DFT results

Crystal	Space group	System	Method	Remark	Result
one adsorbed W atom on an Cu(100) substrate	-	no reaction with the surface	RPBE	the same calculation in r2SCAN+rVV10 missed its lab check	binding energy against the free atom (positive if bound) 2.97 eV
Cu on Ga's site near the interface of amorphous Al2O3 on amorphous InGaZnO4	-	1.9 Å into the amorphous InGaZnO4 from interface 1	r2SCAN	one site in one model; the glass itself may hold the carrier; includes a wider rearrangement of the stack; its depth differs with its charge; the same calculation in HSE06 missed its lab check	transition level above valence band of amorphous InGaZnO4 (+2/0) 0.31 eV
unmodified tantalum (110)	-	ordered monolayer of the carboxylic acid C19H38O2 (R-COOH → RCOO* + ½ H2, R = octadecyl), molecules packed at 5.21 per nm², 2 to a cell	BEEF-vdW on rev-vdW-DF2 geometries	this kind of calculation missed its lab check; such changes were mostly too negative; a carboxylate has bent over, and binds through its carbon too	change in work function on coating -1.46 eV
Ruddlesden-Popper-type Sr₂TiO₄ with lead substituting for 4 of the strontium atoms in 4 formula units	-	lowest arrangement found, stress-free, space group P21/m, the ideal Ruddlesden-Popper cell's axes a ≤ b	LDA	the same calculation in r2SCAN+rVV10 missed its lab check	soft-mode frequency along a 151 cm-1; soft-mode frequency along b 121 cm-1; soft-mode frequency along c 195 cm-1; soft-mode share of the ionic permittivity along a 0.53; soft-mode share of the ionic permittivity along b 0.11; soft-mode share of the ionic permittivity along c 0.43
H at an O vacancy site in amorphous In Zn oxide with In and Zn in the atomic ratio 1:3	-	averaged over sites	HISS + transition-state theory with r2SCAN prefactors	a learned potential made the glass; not checked against measurements; only 10 of 21 sites gave a value; in r2SCAN it would probably ionise first at some sites	log10 of the lowest-barrier hop's rate per second (charge +1, H moves among the metals, at 100 °C) -6.9; log10 of the lowest-barrier hop's rate per second (charge +1, H moves among the metals, at 250 °C) -1.0; log10 of the lowest-barrier hop's rate per second (charge +1, H moves among the metals, at 400 °C) 2.3
gaseous TeH(NCO)	-	name: hydrido(isocyanato)tellurium	ωB97M-V//ωB97X-D3(BJ)	-	Te 5p share of the orbital emptied by vertical ionization 81 %; N 2p share of the orbital emptied by vertical ionization 10 %; O 2p share of the orbital emptied by vertical ionization 6 %; root-mean-square radius of the orbital emptied by vertical ionization 1.9 Å
am-InGaZnO₄	-	O atom (bonded to 1 In, 1 Ga and 1 Zn; 3.28 Å from the defect) at an O vacancy holding one H (charge +1; as H on metal; the missing O was bonded to 1 In, 2 Ga and 1 Zn; nearest metals Ga at 1.9 Å, Zn at 2.1 Å, In at 2.3 Å, Ga at 2.5 Å and Ga at 2.9 Å)	r2SCAN	not checked against measurements; a learned potential made the glass; without the cell's charged background, about 0.2 eV higher per unit of positive charge; with the core hole its sign may differ	initial-state O 1s binding-energy shift (relative to its element's mean in the defect-free film) -0.30 eV; initial-state O 1s binding-energy shift (relative to the same atom without the defect) -0.13 eV
gaseous W(CH3N(CH3)NH)Cl4	-	-	ωB97X-D3(BJ)	-	dipole moment 8.11 D
low quartz (silicon dioxide)	-	F–Sn defect pair (Fᵢ–Sn_Si), charge 0, spin 1/2, about C1 symmetry, nucleus: Sn with 4 O at 1.90 to 2.07 Å and 1 F at 2.02 Å, part of the defect, 2.07 Å from the atom with the most spin	HSE06	HSE06, which gave the structure, may spread the hole too far; the isotropic part lacks core polarization	isotropic ¹¹⁹Sn hyperfine coupling a 192 MHz; axial ¹¹⁹Sn hyperfine coupling b (A∥ = a + 2b) 10.5 MHz
gas-phase dissociation Ta(NtBu)(NEt2) → Ta(NEt2) + NtBu	-	-	B2GP-PLYP-D3(BJ)//ωB97X-D3(BJ)	not checked against measurements; spin-contaminated	bond dissociation energy at 0 K 6.34 eV
Ti(NH)Cl* + H* -> Ti(NH)* + HCl* on N/Ti-terminated TiN (100)	-	-	harmonic transition-state theory on optB88-vdW//rev-vdW-DF2	the same calculation in rev-vdW-DF2 missed its lab check on barriers; the saddle is only one stage's, and another may be higher; freeing the products takes more than this barrier; a lower minimum lies just before the saddle; DFT didn't follow the whole path; a reactant or product has no intact minimum	log10 of the forward rate constant in s⁻¹ (200 °C, per site at unit coverages) -11.5; log10 of the forward rate constant in s⁻¹ (300 °C, per site at unit coverages) -7.0; log10 of the forward rate constant in s⁻¹ (400 °C, per site at unit coverages) -3.8
interstitial N at the Σ3 (111)[1-10] symmetric tilt grain boundary in bcc Mo	-	one N atom per 0.17 nm² of boundary, pulled along its normal at 0 K with the lateral lattice held, 30-site bicrystal 4.5 Å across at its narrowest with boundaries 14 Å apart, strain counted from the clean bicrystal's length, tension positive	PBEsol	-	normal stress (at 0% strain) -4.4 GPa; normal stress (at 3% strain) 7.9 GPa; normal stress (at 6% strain) 17.4 GPa; normal stress (at 9% strain) 24.7 GPa; normal stress (at 12% strain) 30.4 GPa
amorphous phase of In-Ga-Zn-O with 1:2:1 cation stoichiometry	-	In atom (bonded to 6 O at 2.07 to 2.52 Å), melt-quench model no. 2, without defects	r2SCAN with semicore states	such values missed their lab check, which had only other elements; a learned potential made the glass	quadrupole coupling C_Q of ¹¹⁵In -237 MHz
gaseous HfEt(NMe2)⁺	-	doublet, rearranged, cation of: (dimethylamido)(ethyl)hafnium	ωB97X-D3(BJ)	-	Hirshfeld charge on the Hf atom 0.83 e; Hirshfeld spin population on the Hf atom 0.89
gas-phase dissociation WO2(OEt)2 → WO(OEt)2 + O	-	-	B2GP-PLYP-D3(BJ)//ωB97X-D3(BJ)	not checked against measurements	bond dissociation energy at 0 K 7.07 eV
Pd₂MgCa₂	Immm	-	r2SCAN	not checked against measurements	ballistic conductance per area (across the (001) plane) 0.425 ×10¹⁵ S/m²; ballistic conductance per area (across the (100) plane) 0.533 ×10¹⁵ S/m²; ballistic conductance per area (across the (010) plane) 0.526 ×10¹⁵ S/m²; ballistic conductance per area (across the (110) plane) 0.551 ×10¹⁵ S/m²; ballistic conductance per area (across the (101) plane) 0.547 ×10¹⁵ S/m²; ballistic conductance per area (across the (011) plane) 0.517 ×10¹⁵ S/m²
reaction Ni(PF₃)₄(gas) + 1/2 Si₂H₆(gas) ⟶ NiSi(solid) + 4 PF₃(gas) + 3/2 H₂(gas)	-	-	ωB97M-V with measured sublimation enthalpies and rev-vdW-DF2's formation energy of the solid	this method missed its lab check	reaction enthalpy at 298 K -0.25 eV
Y₃Al₅O₁₂ garnet	-	substitutional C on the O site	G0W0 from r2SCAN + r2SCAN relaxation energies	the host's gap may be too narrow; not converged with the cell's size; not checked against measurements	transition level above valence band (-1/-2) 5.60 eV
polar orthorhombic (Pca21) ZrO2 with Al on 6.25% of the cation sites, Si on 3.12% of the cation sites and compensating vacancies on 1.56% of the O sites	-	stress-free, one quasi-random Zr29Al2SiO63 cell	r2SCAN+rVV10	not checked against measurements; the polar phase is strongly distorted	lattice constant a 5.260 Å; lattice constant b 5.015 Å; lattice constant c 5.058 Å
β-phase Ga₂O₃ (C2/m) at a doping level of 3.2×10²¹ cm⁻³ (Ta substituting for 8.33% of the Ga atoms)	-	periodic array of neutral dopants, site beside 6 O, at the undoped r2SCAN lattice, site symmetry m	r2SCAN	not checked against measurements	mean nearest-neighbor distance of Ta 2.062 Å; shortest nearest-neighbor distance of Ta 1.973 Å; longest nearest-neighbor distance of Ta 2.143 Å; displacement of Ta from the lattice site 0.05 Å; magnetic moment per dopant 1.22 μB; mean nearest-neighbor distance of the replaced atom in the undoped host 1.998 Å
amorphous In-Ga-Zn oxide (In:Ga:Zn = 10:1:1)	-	In atom (with a share of the trapped electrons; neighbours O at 2.07, 2.08 and 2.20 Å; nearest metal Zn at 3.06 Å; 2.7 Å from the defect) at interstitial H (charge -1; as a hydroxyl; nearest metals In at 2.6 Å, In at 2.6 Å, In at 2.6 Å, In at 2.7 Å and In at 3.4 Å)	r2SCAN	not checked against measurements; a learned potential made the glass; it may ionize in a larger cell; metals trap two of the electrons, and in HSE06 such forms are almost never as stable as charge +1; without the cell's charged background, about 0.2 eV higher per unit of positive charge; with the core hole its sign may differ	initial-state In 1s binding-energy shift (relative to its element's mean in the defect-free film) 0.49 eV; initial-state In 1s binding-energy shift (relative to the same atom without the defect) 0.10 eV
wurtzite zinc(II) oxide	-	vacancy–N defect pair (Va_Zn–N_O), charge +1, spin 1, about C1 symmetry, nucleus: N with 1 O at 1.24 Å and 3 Zn at 2.14 to 2.19 Å, part of the defect and with the most spin	DD-PBE0 on HSE06 geometries	-	isotropic ¹⁴N hyperfine coupling a 10.9 MHz; axial ¹⁴N hyperfine coupling b (A∥ = a + 2b) -12.0 MHz; quadrupole coupling eQVzz/h of ¹⁴N 1.88 MHz; net spin on the atom (in its Voronoi cell) 0.862 electrons
YAgSb2	P4/nmm	r2SCAN structure	r2SCAN with spin–orbit coupling	-	ballistic conductance per area (across the (001) plane) 0.104 ×10¹⁵ S/m²; ballistic conductance per area (across the (100) plane) 0.340 ×10¹⁵ S/m²; ballistic conductance per area (across the (110) plane) 0.300 ×10¹⁵ S/m²; ballistic conductance per area (across the (101) plane) 0.320 ×10¹⁵ S/m²; ballistic conductance per area (across the (111) plane) 0.290 ×10¹⁵ S/m²
gas-phase ligand-exchange reaction MoF₆ + SiH₂Cl₂ → MoHF₅ + SiHCl₂F	-	-	PW6B95-D3(BJ)//ωB97X-D3(BJ)	not checked against measurements	reaction enthalpy at 298 K -28.7 kJ/mol